Relaxed structures from a DFT study of the etch step (*N)2(*NH)Si(NH2) + HCl(g) → (*N)2(*NH)SiCl + NH3(g) (HCl replacing NH2) on amorphous Si3N4 with 4.3 NH2 and 4.3 NH per nm²

They can include metastable forms, forms that only their symmetry keeps from distorting, and reference structures, such as a clean host or a free molecule. Many lattices were held, and may come from another functional. Learned potentials proposed many of the starting structures, and made any amorphous part.

A slab (1 Cl, 29 H, 46 N and 31 Si atoms), relaxed in r2SCAN+rVV10 with the first 39 atoms held:
107
Lattice="10.7284 0 0 0.5929 10.8538 0 0 0 25" pbc="T T F"
H 2.188 4.547 6
H 5.754 2.33 6.18
H 10.494 4.261 6.169
H 3.997 7.335 6.398
H 6.981 8.052 6.418
H 3.483 2.948 6.589
H 6.258 10.457 6.727
H 5.228 4.859 6.786
Si 1.007 4.577 6.898
H 1.956 8.568 7.009
H 10.335 1.802 7.179
N 3.734 6.919 7.282
Si 5.192 1.868 7.478
N 3.711 2.662 7.536
N 8.811 6.255 7.483
H 2.967 10.382 7.474
N 5.474 0.144 7.553
H 8.732 0.884 7.606
H 11.187 8.916 7.608
N 0.959 6.191 7.706
Si 7.428 7.49 7.714
N 8.138 0.096 7.828
Si 4.791 5.75 7.882
Si 2.231 7.385 7.867
N 10.335 8.554 8.019
N 1.193 3.546 8.275
Si 10.277 6.88 8.401
N 3.258 10.443 8.433
Si 10.619 2.415 8.501
N 6.178 6.616 8.522
Si 6.697 0.455 8.707
N 6.376 2.136 8.839
Si 2.889 3.427 8.774
Si 9.291 9.658 8.783
Si 8.696 4.95 8.914
N 7.897 8.588 8.904
N 9.094 3.269 8.985
N 3.942 4.813 9.137
N 2.371 7.853 9.543
Si 2.271 0.796 9.613
N 0.549 1.14 9.553
Si 3.481 9.261 9.631
Si 7.494 3.038 9.831
N 9.802 5.951 9.787
N 7.269 4.743 9.883
N 3.089 2.26 9.992
N 4.976 8.627 9.989
Si 6.633 8.924 10.032
Si 6.42 6.203 10.218
N 7.101 10.537 10.338
N 9.645 10.545 10.305
Si 3.917 5.094 10.823
N 3.434 10.565 10.807
Si 10.539 0.26 10.883
Si 1.961 7.067 11.113
N 7.015 7.602 11.095
N 5.007 6.282 11.248
N 2.302 5.339 11.308
N 7.799 2.49 11.47
Si 10.008 5.765 11.458
Si 8.428 10.344 11.502
Si 3.658 2.452 11.615
N 4.656 3.787 11.584
Si 4.708 7.948 11.61
N 0.972 9.678 11.593
N 11.099 7.061 11.742
N 10.493 4.13 11.889
N 3.039 7.997 12.141
N 10.512 1.357 12.248
Si 9.452 2.744 12.234
N 4.74 1.273 12.253
N 8.96 8.877 12.339
Si 4.379 10.701 12.267
Si 1.435 4.274 12.435
Si 10.633 8.581 12.411
Si 6.445 1.782 12.536
H 5.069 4.043 12.473
N 8.669 6.023 12.488
Si 7.902 7.534 12.536
N 2.235 2.718 12.567
N 5.263 9.278 12.59
Si 2.135 9.359 12.84
N 7.384 0.401 12.889
Si 1.312 1.405 13.225
N 2.937 10.826 13.313
H 8.859 5.694 13.449
H 5.817 9.136 13.434
H 7.853 10.673 13.708
N 6.269 2.861 13.862
N 0.848 8.814 13.863
N 9.121 2.88 14.021
H 6.764 3.733 13.984
N 1.355 4.876 14.032
N 7.038 7.698 14.03
H 6.281 7.03 14.149
H 8.301 2.354 14.329
H 5.446 2.805 14.443
H 0.507 5.277 14.431
H 9.98 2.442 14.486
H 9.056 3.842 14.451
H 2.179 5.259 14.474
H 0.915 8.124 14.6
N 0.805 1.83 14.829
H 7.669 7.517 14.814
H 1.259 2.657 15.204
H 0.812 1.075 15.504
Cl 9.161 5.541 15.557

A slab (28 H, 46 N and 31 Si atoms), relaxed in r2SCAN+rVV10 with the first 39 atoms held:
105
Lattice="10.7284 0 0 0.5929 10.8538 0 0 0 25" pbc="T T F"
H 2.188 4.547 6
H 5.754 2.33 6.18
H 10.494 4.261 6.169
H 3.997 7.335 6.398
H 6.981 8.052 6.418
H 3.483 2.948 6.589
H 6.258 10.457 6.727
H 5.228 4.859 6.786
Si 1.007 4.577 6.898
H 1.956 8.568 7.009
H 10.335 1.802 7.179
N 3.734 6.919 7.282
Si 5.192 1.868 7.478
N 3.711 2.662 7.536
N 8.811 6.255 7.483
H 2.967 10.382 7.474
N 5.474 0.144 7.553
H 8.732 0.884 7.606
H 11.187 8.916 7.608
N 0.959 6.191 7.706
Si 7.428 7.49 7.714
N 8.138 0.096 7.828
Si 4.791 5.75 7.882
Si 2.231 7.385 7.867
N 10.335 8.554 8.019
N 1.193 3.546 8.275
Si 10.277 6.88 8.401
N 3.258 10.443 8.433
Si 10.619 2.415 8.501
N 6.178 6.616 8.522
Si 6.697 0.455 8.707
N 6.376 2.136 8.839
Si 2.889 3.427 8.774
Si 9.291 9.658 8.783
Si 8.696 4.95 8.914
N 7.897 8.588 8.904
N 9.094 3.269 8.985
N 3.942 4.813 9.137
N 2.371 7.853 9.543
Si 2.262 0.795 9.617
N 0.541 1.136 9.558
Si 3.485 9.262 9.63
Si 7.498 3.028 9.839
N 9.796 5.969 9.782
N 7.276 4.741 9.897
N 3.08 2.26 9.997
N 4.979 8.626 9.996
Si 6.637 8.919 10.038
Si 6.423 6.2 10.215
N 7.102 10.532 10.344
N 9.648 10.521 10.315
Si 3.923 5.09 10.826
N 3.425 10.559 10.811
Si 10.531 0.267 10.899
Si 1.964 7.062 11.102
N 7.032 7.591 11.099
N 5.011 6.283 11.248
N 2.299 5.337 11.282
Si 10.028 5.747 11.438
N 7.794 2.456 11.458
Si 8.427 10.337 11.508
Si 3.654 2.449 11.623
N 4.64 3.788 11.599
Si 4.7 7.945 11.613
N 0.964 9.675 11.607
N 10.508 4.113 11.787
N 11.107 7.047 11.753
N 3.034 7.986 12.144
N 4.738 1.269 12.252
N 10.5 1.356 12.265
Si 9.446 2.757 12.274
Si 4.373 10.705 12.27
Si 1.427 4.236 12.363
Si 10.637 8.57 12.418
N 8.96 8.858 12.369
Si 6.456 1.771 12.547
H 5.118 4.002 12.473
N 8.739 6.034 12.526
Si 7.916 7.513 12.542
N 2.219 2.703 12.574
N 5.258 9.276 12.587
Si 2.139 9.358 12.838
N 7.389 0.383 12.897
H 8.494 5.295 13.174
Si 1.28 1.391 13.266
N 2.937 10.817 13.325
H 5.777 9.121 13.446
H 7.897 10.68 13.736
N 6.23 2.897 13.82
N 9.085 3.189 13.923
N 0.858 8.793 13.869
N 1.298 4.85 13.992
H 0.933 5.796 14.042
N 7.023 7.636 14.03
H 7.067 3.318 14.21
H 6.364 6.889 14.226
H 9.845 3.757 14.294
H 8.988 2.384 14.535
H 5.514 2.697 14.504
H 2.167 4.819 14.515
H 0.96 8.13 14.624
H 7.614 7.758 14.844
N 0.858 1.677 14.905
H 0.788 2.641 15.203
H 1.409 1.144 15.563

A slab (1 Cl, 29 H, 46 N and 31 Si atoms), relaxed in r2SCAN+rVV10 with the first 39 atoms held:
107
Lattice="10.7284 0 0 0.5929 10.8538 0 0 0 25" pbc="T T F"
H 2.188 4.547 6
H 5.754 2.33 6.18
H 10.494 4.261 6.169
H 3.997 7.335 6.398
H 6.981 8.052 6.418
H 3.483 2.948 6.589
H 6.258 10.457 6.727
H 5.228 4.859 6.786
Si 1.007 4.577 6.898
H 1.956 8.568 7.009
H 10.335 1.802 7.179
N 3.734 6.919 7.282
Si 5.192 1.868 7.478
N 3.711 2.662 7.536
N 8.811 6.255 7.483
H 2.967 10.382 7.474
N 5.474 0.144 7.553
H 8.732 0.884 7.606
H 11.187 8.916 7.608
N 0.959 6.191 7.706
Si 7.428 7.49 7.714
N 8.138 0.096 7.828
Si 4.791 5.75 7.882
Si 2.231 7.385 7.867
N 10.335 8.554 8.019
N 1.193 3.546 8.275
Si 10.277 6.88 8.401
N 3.258 10.443 8.433
Si 10.619 2.415 8.501
N 6.178 6.616 8.522
Si 6.697 0.455 8.707
N 6.376 2.136 8.839
Si 2.889 3.427 8.774
Si 9.291 9.658 8.783
Si 8.696 4.95 8.914
N 7.897 8.588 8.904
N 9.094 3.269 8.985
N 3.942 4.813 9.137
N 2.371 7.853 9.543
N 0.551 1.137 9.544
Si 2.271 0.798 9.609
Si 3.484 9.261 9.632
Si 7.492 3.037 9.832
N 9.799 5.954 9.794
N 7.27 4.743 9.884
N 3.083 2.262 9.994
N 4.98 8.638 10.008
Si 6.64 8.918 10.04
Si 6.423 6.205 10.221
N 7.103 10.536 10.337
N 9.649 10.551 10.301
Si 3.918 5.097 10.824
N 3.426 10.566 10.806
Si 10.547 0.254 10.873
Si 1.957 7.066 11.113
N 7.032 7.595 11.095
N 5.006 6.287 11.24
N 2.296 5.337 11.303
N 7.799 2.484 11.468
Si 9.993 5.764 11.468
Si 8.428 10.358 11.495
Si 3.663 2.459 11.612
N 4.657 3.793 11.585
Si 4.709 7.943 11.621
N 0.972 9.668 11.584
N 11.094 7.056 11.755
N 10.479 4.127 11.896
N 3.036 7.99 12.147
N 4.739 1.273 12.238
N 10.531 1.35 12.236
Si 9.452 2.726 12.223
N 8.954 8.892 12.334
Si 4.381 10.704 12.256
Si 1.43 4.268 12.421
Si 10.625 8.585 12.408
H 5.095 4.032 12.47
N 8.67 6.036 12.514
Si 6.438 1.795 12.552
N 2.239 2.725 12.573
Si 7.899 7.547 12.56
N 5.273 9.283 12.589
Si 2.136 9.359 12.83
N 7.39 0.413 12.89
Si 1.321 1.403 13.222
N 2.943 10.822 13.31
H 8.7 5.576 13.431
H 5.592 9.062 13.529
H 7.814 10.669 13.688
N 6.193 2.856 13.863
N 0.843 8.828 13.86
N 9.105 2.761 14.001
N 1.326 4.857 14.037
N 7.058 7.679 14.055
H 8.422 2.039 14.235
H 6.785 3.585 14.252
H 0.533 5.428 14.303
H 5.362 2.73 14.421
H 10.01 2.456 14.474
H 8.794 3.652 14.486
H 2.165 5.213 14.478
H 7.022 6.796 14.572
H 0.924 8.153 14.608
H 7.476 8.348 14.693
N 0.828 1.831 14.829
H 1.29 2.652 15.203
H 0.824 1.076 15.503
Cl 8.151 5.083 15.6

A slab (28 H, 46 N and 31 Si atoms), relaxed in r2SCAN+rVV10 with the first 39 atoms held:
105
Lattice="10.7284 0 0 0.5929 10.8538 0 0 0 25" pbc="T T F"
H 2.188 4.547 6
H 5.754 2.33 6.18
H 10.494 4.261 6.169
H 3.997 7.335 6.398
H 6.981 8.052 6.418
H 3.483 2.948 6.589
H 6.258 10.457 6.727
H 5.228 4.859 6.786
Si 1.007 4.577 6.898
H 1.956 8.568 7.009
H 10.335 1.802 7.179
N 3.734 6.919 7.282
Si 5.192 1.868 7.478
N 3.711 2.662 7.536
N 8.811 6.255 7.483
H 2.967 10.382 7.474
N 5.474 0.144 7.553
H 8.732 0.884 7.606
H 11.187 8.916 7.608
N 0.959 6.191 7.706
Si 7.428 7.49 7.714
N 8.138 0.096 7.828
Si 4.791 5.75 7.882
Si 2.231 7.385 7.867
N 10.335 8.554 8.019
N 1.193 3.546 8.275
Si 10.277 6.88 8.401
N 3.258 10.443 8.433
Si 10.619 2.415 8.501
N 6.178 6.616 8.522
Si 6.697 0.455 8.707
N 6.376 2.136 8.839
Si 2.889 3.427 8.774
Si 9.291 9.658 8.783
Si 8.696 4.95 8.914
N 7.897 8.588 8.904
N 9.094 3.269 8.985
N 3.942 4.813 9.137
N 2.371 7.853 9.543
Si 2.262 0.795 9.617
N 0.541 1.136 9.558
Si 3.484 9.262 9.63
Si 7.498 3.028 9.839
N 9.795 5.969 9.783
N 7.276 4.741 9.897
N 3.08 2.26 9.997
N 4.979 8.626 9.996
Si 6.637 8.919 10.038
Si 6.422 6.2 10.214
N 7.103 10.531 10.344
N 9.648 10.521 10.315
Si 3.924 5.09 10.826
N 3.425 10.56 10.811
Si 10.532 0.267 10.899
Si 1.965 7.062 11.102
N 7.031 7.591 11.099
N 5.012 6.282 11.249
N 2.299 5.337 11.283
Si 10.029 5.747 11.438
N 7.794 2.455 11.458
Si 8.428 10.336 11.508
Si 3.655 2.448 11.623
N 4.641 3.788 11.599
Si 4.701 7.945 11.611
N 0.965 9.675 11.607
N 10.508 4.113 11.787
N 11.108 7.047 11.753
N 3.035 7.986 12.143
N 4.739 1.269 12.252
N 10.501 1.357 12.264
Si 9.446 2.756 12.274
Si 4.373 10.705 12.269
Si 1.427 4.236 12.364
Si 10.638 8.57 12.418
N 8.961 8.858 12.369
Si 6.457 1.77 12.546
H 5.118 4.001 12.473
N 8.739 6.035 12.526
Si 7.916 7.513 12.541
N 2.219 2.703 12.575
N 5.258 9.276 12.587
Si 2.14 9.358 12.838
N 7.389 0.382 12.897
H 8.494 5.296 13.174
Si 1.28 1.39 13.266
N 2.938 10.817 13.325
H 5.783 9.127 13.443
H 7.9 10.679 13.736
N 6.23 2.898 13.819
N 9.086 3.187 13.924
N 0.859 8.792 13.869
N 1.295 4.847 13.994
H 0.928 5.792 14.048
N 7.021 7.636 14.027
H 7.069 3.319 14.207
H 6.335 6.908 14.202
H 9.848 3.75 14.296
H 8.983 2.38 14.534
H 5.519 2.695 14.506
H 2.162 4.814 14.52
H 0.963 8.127 14.622
H 7.612 7.715 14.847
N 0.86 1.671 14.906
H 0.784 2.634 15.207
H 1.419 1.141 15.56
